| crystal | space group | theory | magnetic moment [μB/atom] |
|---|---|---|---|
| LiRuO3 | R3c | HSE06 | 0.00 |
| CoNiSi4 | #123 | r2SCAN | 0.00 |